trigonal Fe2O(CO3)2 in P321 was studied in r2SCAN+U shifted to the HSE06 gap, where its optical absorption edge at 1 μm⁻¹ (direct transitions only) equals 4.32 eV, its theoretical blueshift of the absorption onset from the bandgap equals 0.01 eV, its optical absorption edge at 10 μm⁻¹ (direct transitions only) equals 4.54 eV, its direct optical absorption coefficient α at λ = 589 nm equals 0.00 per μm and its η_max of an ideal 0.5 μm thick solar cell (direct transitions only) equals 0.0 %.
Within r2SCAN+rVV10 shifted to the HSE06 gap, monoclinic InAlI4 in P21/m is found to have an optical absorption edge at 1 μm⁻¹ (direct transitions only) of 3.83 eV, a theoretical blueshift of the absorption onset from the bandgap of 0.37 eV, an optical absorption edge at 10 μm⁻¹ (direct transitions only) of 4.08 eV, a direct optical absorption coefficient α at λ = 589 nm of 0.00 per μm and a η_max of an ideal 0.5 μm thick solar cell (direct transitions only) of 0.3 %.
Within r2SCAN shifted to the HSE06 gap, SrNb2O6 in P21/c is found to have an optical absorption edge at 1 μm⁻¹ (direct transitions only) of 4.79 eV, a theoretical blueshift of the absorption onset from the bandgap of 0.26 eV, an optical absorption edge at 10 μm⁻¹ (direct transitions only) of 5.00 eV, a direct optical absorption coefficient α at λ = 589 nm of 0.00 per μm and a η_max of an ideal 0.5 μm thick solar cell (direct transitions only) of 0.0 %.
Rb3Cd2Cl7 in I4/mmm was studied in r2SCAN+rVV10 shifted to the HSE06 gap, where its optical absorption edge at 1 μm⁻¹ (direct transitions only) equals 4.55 eV, its theoretical blueshift of the absorption onset from the bandgap equals 0.62 eV, its optical absorption edge at 10 μm⁻¹ (direct transitions only) equals 6.04 eV, its direct optical absorption coefficient α at λ = 589 nm equals 0.00 per μm and its η_max of an ideal 0.5 μm thick solar cell (direct transitions only) equals 0.0 %.
Within r2SCAN shifted to the HSE06 gap, tetragonal K2NaIrF6 in I4/m is found to have an optical absorption edge at 1 μm⁻¹ (direct transitions only) of 4.87 eV, a theoretical blueshift of the absorption onset from the bandgap of 0.24 eV, an optical absorption edge at 10 μm⁻¹ (direct transitions only) of 8.92 eV, a direct optical absorption coefficient α at λ = 589 nm of 0.00 per μm and a η_max of an ideal 0.5 μm thick solar cell (direct transitions only) of 0.0 %.
Within r2SCAN shifted to the HSE06 gap, rhombohedral Li2AgInCl6 in R3 is found to have an optical absorption edge at 1 μm⁻¹ (direct transitions only) of 4.08 eV, a theoretical blueshift of the absorption onset from the bandgap of 0.37 eV, an optical absorption edge at 10 μm⁻¹ (direct transitions only) of 4.50 eV, a direct optical absorption coefficient α at λ = 589 nm of 0.00 per μm and a η_max of an ideal 0.5 μm thick solar cell (direct transitions only) of 0.1 %.
Within r2SCAN shifted to the HSE06 gap, orthorhombic K2TiSnO4 in Pmmn is found to have an optical absorption edge at 1 μm⁻¹ (direct transitions only) of 3.96 eV, a theoretical blueshift of the absorption onset from the bandgap of 0.31 eV, an optical absorption edge at 10 μm⁻¹ (direct transitions only) of 4.04 eV, a direct optical absorption coefficient α at λ = 589 nm of 0.00 per μm and a η_max of an ideal 0.5 μm thick solar cell (direct transitions only) of 0.0 %.
Within r2SCAN shifted to the HSE06 gap, monoclinic Na2Al(CO3)(PO4) in P21/m is found to have an optical absorption edge at 1 μm⁻¹ (direct transitions only) of 7.97 eV, a theoretical blueshift of the absorption onset from the bandgap of 0.85 eV, an optical absorption edge at 10 μm⁻¹ (direct transitions only) of 8.77 eV, a direct optical absorption coefficient α at λ = 589 nm of 0.00 per μm and a η_max of an ideal 0.5 μm thick solar cell (direct transitions only) of 0.0 %.
titanite-type CaSi2O5 in C2/c was studied in r2SCAN shifted to the HSE06 gap, where its optical absorption edge at 1 μm⁻¹ (direct transitions only) equals 7.49 eV, its theoretical blueshift of the absorption onset from the bandgap equals 0.54 eV, its optical absorption edge at 10 μm⁻¹ (direct transitions only) equals 8.44 eV, its direct optical absorption coefficient α at λ = 589 nm equals 0.00 per μm and its η_max of an ideal 0.5 μm thick solar cell (direct transitions only) equals 0.0 %.
Within r2SCAN+rVV10 shifted to the HSE06 gap, RbLaCdCl6 in P-31c is found to have an optical absorption edge at 1 μm⁻¹ (direct transitions only) of 5.80 eV, a theoretical blueshift of the absorption onset from the bandgap of 0.07 eV, an optical absorption edge at 10 μm⁻¹ (direct transitions only) of 6.09 eV, a direct optical absorption coefficient α at λ = 589 nm of 0.00 per μm and a η_max of an ideal 0.5 μm thick solar cell (direct transitions only) of 0.0 %.
Within r2SCAN shifted to the HSE06 gap with spin–orbit coupling, triclinic Pb2(HF2)(PF6)F2 in P-1 is found to have an optical absorption edge at 1 μm⁻¹ (direct transitions only) of 6.43 eV, a theoretical blueshift of the absorption onset from the bandgap of 0.15 eV, an optical absorption edge at 10 μm⁻¹ (direct transitions only) of 6.47 eV, a direct optical absorption coefficient α at λ = 589 nm of 0.00 per μm and a η_max of an ideal 0.5 μm thick solar cell (direct transitions only) of 0.0 %.
monoclinic Tl2PaI2Cl4 in C2/m was studied in r2SCAN+rVV10 shifted to the HSE06 gap, where its optical absorption edge at 1 μm⁻¹ (direct transitions only) equals 4.17 eV, its theoretical blueshift of the absorption onset from the bandgap equals 1.09 eV, its optical absorption edge at 10 μm⁻¹ (direct transitions only) equals 5.32 eV, its direct optical absorption coefficient α at λ = 589 nm equals 0.00 per μm and its η_max of an ideal 0.5 μm thick solar cell (direct transitions only) equals 0.6 %.